DFT results

Compound; Case; Theory; Remark; Result
Pd atom adsorbed on free-standing graphene containing a divacancy with 4 O-for-C substitutions around its edge; -; RPBE on r2SCAN+rVV10 geometries; the same calculation in r2SCAN+rVV10 missed its lab check; "binding energy (at its deepest site, against the free atom, positive if bound) 0.92 eV; energy relative to the free atom (at the transition state for passing through) 1.18 eV; energy relative to an adatom on the pristine sheet (at its deepest site) -0.27 eV; energy relative to an adatom on the pristine sheet (at the transition state for passing through) 1.83 eV"
V_O complex with 2 N replacing 2 neighboring O, near the a-Al2O3/a-InGa3Zn2O8 interface; within non-crystalline Al2O3, 0.7 Å from interface no. 1; HSE06 hybrid DFT; "one site in one model; includes a wider rearrangement of the stack; this method missed its lab check"; transition level above valence band of amorphous InGa3Zn2O8 (+4/+3) 1.03 eV